A (001)-oriented surface of CoPdNi (C2/m) (10.1 Å film) was studied in r2SCAN+rVV10, where its DOS near EF (about ±0.2 eV) equals 0.749 states/eV per atom, its spin polarization around the Fermi energy equals -65.47 % and its largest on-site spin moment equals 2.164 μ_B.